Simulation summary

A surface Zr atom (bonded to 6 O, and to N of the adsorbate; 0.8 Å below the adsorbate-free surface's top heavy atom; one of 2 alike) beside intact adsorbed Hf(NEtMe)4 on bare (-111) surface of monoclinic ZrO$_{2}$ (coverage 0.75 × 10¹⁴ cm⁻²) was studied in HSE06 ΔSCF on r²SCAN+rVV10 geometries (remark: its lab check passed, but had no case like this; less sure for a transition metal in a compound), where its Zr 3d5/2 chemical shift referenced to the substrate's own Zr 3d5/2 line equals -0.30 eV.